First-principles data

When HSn [P4_2/mmc] is calculated with PBEsol, the electronic density of states near the Fermi level (within about 0.2 eV) is 0.294 states/eV per atom and the mean Fermi velocity ⟨v_F⟩ is 12.24 10⁵ m/s.

When NbS5Ta [Amm2] (at p = 1.5 GPa) is calculated with r2SCAN, the electronic density of states near the Fermi level (within about 0.2 eV) is 0.524 states/eV per atom.

When Al2NiRu [P4/mmm] (-0.8% [001] uniaxial strain) is calculated with RPBE, the electronic density of states near the Fermi level (within about 0.2 eV) is 0.356 states/eV per atom, the mean Fermi velocity ⟨v_F⟩ is 5.230 10⁵ m/s, the strain-induced change in total energy is 0.633 meV atom⁻¹ and the σ_uniaxial (tensile > 0) is -2.000 GPa.

When AlNZr3 [Cmcm] ((001) in-plane biaxial strain of -1.5%) is calculated with PBEsol, the electronic density of states near the Fermi level (within about 0.2 eV) is 0.609 states/eV per atom.